Calculated properties

crystal & space group & theory & resistivity–mean free path product along the worst axis [×10⁻¹⁶ Ω m²] \\
\hline
FeZn₈ & I4/mmm & r2SCAN meta-GGA & 16.5 \\
Zr₄RhPt & Cmmm & r2SCAN meta-GGA & 13.2 \\